1. monoclinic zirconia (space group P2₁/c), ruthenium incorporated on the zirconium sublattice (Ru_Zr), 12.5% Ru substitution: hybrid DFT (HSE06) lattice constant a 5.131 angstrom, b lattice parameter 5.140 angstrom, lattice constant c 5.337 angstrom, doped-site bond distance d_avg, averaged over the 7 nearest neighbours 2.142 angstrom, volumetric strain based on volume per atom -0.945 %
2. Sr₂Pt₄CuAl₃ (space group P-4m2), indium incorporated on the aluminum sublattice (In_Al) (4-fold site), 1 in every 12 substituted: PET-OMAD-S (machine-learned potential) substitution energy 0.57 eV
3. (001) rock-salt scandium arsenide surface, d_slab = 16.2 Å: DFT (PBEsol) DOS near EF (about ±0.2 eV) 0.136 states/eV per atom
4. (11-20) Y₂PdSe surface (space group R-3m), d_slab = 7.9 Å: DFT (PBEsol) E_vac − EF 3.30 eV
5. NpSeO5, sheet: DFT (PBEsol) lattice constant a 4.235 angstrom, b lattice parameter 9.563 angstrom, geometric thickness (center to center of the outermost atoms) 3.241 angstrom
6. FePt₂, (10-10)-cut slab, film thickness ~15 Å: TM DOS near EF (about ±0.2 eV) 0.700 states/eV per atom, spin polarization near the Fermi level -41.40 %, largest on-site spin moment 3.308 Bohr magnetons
7. Sr₂Au₄Ga₃Al (space group C222), indium incorporated on the gold sublattice (In_Au) (site 3 of 3), 1 in every 12 substituted: vdW-DF3-opt1 DOS near EF (about ±0.4 eV) 0.431 states/eV per atom
8. (11-20) LaPt₄CuGa₂ surface (space group R-3m), d_slab = 6.4 Å: BEEF-vdW E_vac − EF 4.56 eV
9. (100) MgLaNO surface (space group Pca2₁), d_slab = 11.4 Å: DFT (r2SCAN) EA 1.67 eV
10. (010) AuAg₅Zn₆ surface (space group Cmmm), d_slab = 13.1 Å: DFT (PBEsol) DOS near EF (about ±0.2 eV) 0.306 states/eV per atom
11. (110) FeCoPt surface (space group I4mm), d_slab = 9.5 Å: hybrid DFT (HSE06) calculated band gap Eg 0.00 eV
12. Ge6STe5 (space group Pm), neutral Te vacancy (site 4 of 5), 24-atom cell, from the pure elements: DFT (r2SCAN) (remark: doubtful) ΔEf 1.67 eV
13. wurtzstannite copper cadmium germanium sulfide, gallium incorporated on the germanium sublattice (Ga_Ge), 1 in every 4 substituted: DFT (LDA) calculated largest eigenvalue gap in the neighborhood of the Fermi level 0.688 eV, calculated energy gap between occupied and unoccupied states 0.000 eV [experiment: undoped Cu2CdGeS4 (orthorhombic, Pmn21): band gap = 2.05 eV]
14. In3NP2 (space group P3m1), neutral N vacancy (site 2 of 2), 36-atom cell: vdW-DF net spin magnetization integrated over the cell 0.970 Bohr magnetons, largest on-site spin moment 0.143 Bohr magnetons
15. (11-20) Sc₆TaO₁₂ surface (space group R-3), d_slab = 9.2 Å: DFT (r2SCAN) EA 1.70 eV
16. PtCuZn₃Sn₂ (space group P6₃/mmc), neutral antisite zinc on the tin sublattice (Zn_Sn), 42-site supercell: DFT (r2SCAN) mean outward relaxation of the nearest neighbours around the defect -0.086 angstrom, largest displacement of a host atom 0.187 angstrom
17. Co₄PdPt₂Mn₂ (space group C2/m): HISS net spin moment 1.86 Bohr magnetons per atom
18. Ti₂VO₆ (space group C222): hybrid DFT (HSE06) DOS near EF (about ±0.4 eV) 0.000 states/eV per atom, largest on-site spin moment 0.759 Bohr magnetons
19. Sc₁₀Sb₃As₅Se₂ (space group Pm): BEEF-vdW DOS near EF (about ±0.4 eV) 0.315 states/eV per atom
20. (110) Sc₂RhZn surface (space group Fm-3m), d_slab = 6.9 Å: WC (remark: doubtful: it includes the strain energy of another functional's geometry) surface energy 1.51 J/m2
21. VCrFe₄Pt₁₈ (space group I4/mmm): DFT (PBEsol) (remark: not the ground state) mass per unit volume 18.45 g/cm³, mean nearest-neighbour distance 2.723 angstrom, lattice constant a 5.460 angstrom, lattice constant c 23.18 angstrom, average distance from V to its 12 nearest neighbors 2.724 angstrom, average distance from Cr to its 12 nearest neighbors 2.729 angstrom
22. Mg₂La₃Ga₉ (space group C2/m): DFT (r2SCAN) DOS near EF (about ±0.4 eV) 0.340 states/eV per atom
23. (11-20) La₂Ni₃Ge surface (space group P-6m2), d_slab = 8.2 Å: PET-OMat-S (machine-learned potential) surface energy 1.20 J/m2
24. L12 NbRu₃, chromium incorporated on the niobium sublattice (Cr_Nb), 1 in every 8 substituted: r2SCAN+rVV10 (remark: doubtful) substitution energy 1.39 eV
25. (101) SrNi₂Ge₂ surface (space group I4/mmm), d_slab = 11.5 Å: hybrid DFT (HSE06) (remark: doubtful: it includes the strain energy of another functional's geometry) surface energy 1.02 J/m2
26. Ir₂RhGa₄ (space group I4/mmm), neutral antisite gallium on the rhodium sublattice (Ga_Rh), 28-site supercell, all Δμ = 0 relative to the elemental phases: hybrid DFT (HSE06) (remark: doubtful: it includes the strain energy of another functional's geometry) ΔEf 2.93 eV
27. CoAuCuSn3 (space group P-3m1), Pd substituting for Cu, 1 in 6: DFT (PBEsol) substitution energy -0.90 eV
28. MnCu₂Ga (space group P4/mmm), neutral antisite copper on the gallium sublattice (Cu_Ga), 32-site supercell, all Δμ = 0 relative to the elemental phases: optPBE-vdW (remark: doubtful: it includes the strain energy of another functional's geometry) ΔEf 0.78 eV
29. InSbSe3, sheet: DFT (PBEsol) EA 4.86 eV
30. In3Ga3P2Sb4 (space group Cm), Pb substituting for In (site 1 of 3), 1 in 9: hybrid DFT (HSE06) DOS near EF (about ±0.4 eV) 0.110 states/eV per atom
31. Sc₆Si₂Te₃Se (space group P-1), neutral tellurium-site vacancy (V_Te) (site 2 of 2), 36-site supercell: DFT (r2SCAN) mean outward relaxation of the nearest neighbours around the defect 0.011 angstrom, largest displacement of a host atom 0.057 angstrom
32. (11-20) Cs₂KI₃ surface (space group P-3m1), d_slab = 10.5 Å: hybrid DFT (HSE06) calculated band gap Eg 4.42 eV